First-principles data

Formula & System & Method & Remark & Energy change from the stoichiometric interface (relative to H2 at 0 K, uncorrected) [eV per H added] \\
\hline
W/o-Hf$_{0.5}$Zr$_{0.5}$O$_{2}$/W stack in short circuit ((001)-oriented Pca2_1 film, (110)-oriented metal) & 8 cation layers thick, ordered alloy, bcc W strained to match the film, abrupt interfaces, single domain, polarization relative to cubic fluorite, 1/2 extra H per outermost cation at the top interface, P pointing away from that interface & RPBE on r2SCAN+rVV10 geometries & not checked against measurements; includes any change in the interface's reconstruction & -0.20 \\